Computed values

According to HSE, Ba2Al4Si3Sn (P-4m2) has a near-Fermi-level density of states (DOS, window half-width ≈ 0.2 eV) of 0.314 states/eV per atom, an elastic tensor component C11 of 61.18 GPa, an elastic tensor component C12 of 77.29 GPa, an elastic tensor component C13 of 34.08 GPa, an elastic tensor component C33 of 117.5 GPa and an elastic tensor component C44 of 37.62 GPa.
At the HSE level, Al3Hf2Ni (R-3m, #166) shows a near-Fermi-level density of states (DOS, window half-width ≈ 0.2 eV) of 0.537 states/eV per atom.
At the r²SCAN level, B2Co2Sc (Fddd, #70) shows a near-Fermi-level density of states (DOS, window half-width ≈ 0.2 eV) of 0.507 states/eV per atom.
At the SCAN level, Hf2MoCu (Fm-3m) (on the lattice of Hf2MoPd) shows a near-Fermi-level density of states (DOS, window half-width ≈ 0.2 eV) of 0.670 states/eV per atom and an average electron speed at the Fermi level of 4.296 10⁵ m/s.
According to rMGGAC, IrGe (P213) (on the lattice of CoGe) has a near-Fermi-level density of states (DOS, window half-width ≈ 0.2 eV) of 0.090 states/eV per atom.
According to OFR2, Mg2PdPtSi4Sr2 (C222, #21) has a near-Fermi-level density of states (DOS, window half-width ≈ 0.2 eV) of 0.320 states/eV per atom.
At the HSE03 level, Co2NiAl (P4/mmm) (-2% uniaxial strain along [110]) shows a near-Fermi-level density of states (DOS, window half-width ≈ 0.2 eV) of 0.311 states/eV per atom, a spin polarization near EF of -1.69 %, a largest single-site spin moment (m_max) of 1.985 μ_B, a strain energy Es of 5.770 meV per atom and a uniaxial stress (tension positive) of -7.961 GPa.
According to optB88-vdW, N2TaY (P63/mmc, #194) has a near-Fermi-level density of states (DOS, window half-width ≈ 0.2 eV) of 0.037 states/eV per atom.
At the r²SCAN level, CGa2Mn2Y (P4/mmm, #123) (uniaxial [100] strain of -2%) shows a near-Fermi-level density of states (DOS, window half-width ≈ 0.2 eV) of 0.363 states/eV per atom, a spin polarization near EF of 36.30 %, a largest single-site spin moment (m_max) of 2.849 μ_B, a strain energy Es of 3.978 meV per atom and a uniaxial stress (tension positive) of -4.295 GPa.
At the DFT-LDA level, HfTa4 (C2/m, #12) shows a near-Fermi-level density of states (DOS, window half-width ≈ 0.2 eV) of 1.479 states/eV per atom.
At the HSE level, BiCdCs (P4/nmm, #129) (shear strain of +1.8% between the [100] and [001] directions) shows a near-Fermi-level density of states (DOS, window half-width ≈ 0.2 eV) of 0.066 states/eV per atom, a strain energy Es of 0.220 meV per atom and a shear stress τ of 0.104 GPa.
At the GAM level, Ca2CuGaRh (Imm2, #44) shows a near-Fermi-level density of states (DOS, window half-width ≈ 0.2 eV) of 0.566 states/eV per atom.
According to r²SCAN, PbAgBi (P63mc) (on the lattice of CdAgBi) has a near-Fermi-level density of states (DOS, window half-width ≈ 0.2 eV) of 0.319 states/eV per atom.
At the r2SCAN+D3(BJ)-ATM+SOC level, Sc4GaC2Sb (P-6m2) (on the lattice of Sc4SnC2Sb) shows a near-Fermi-level density of states (DOS, window half-width ≈ 0.2 eV) of 0.274 states/eV per atom.
At the r2SCAN+SOC level, CsF6LiZn (P312, #149) (shear strain of +3% between the [11-20] and [1-100] directions) shows a near-Fermi-level density of states (DOS, window half-width ≈ 0.2 eV) of 1.104 states/eV per atom, a strain energy Es of 0.364 meV per atom and a shear stress τ of 0.255 GPa.
According to HSE, Ti2Pt2Ni2InAl (P-4m2) has a near-Fermi-level density of states (DOS, window half-width ≈ 0.2 eV) of 0.509 states/eV per atom.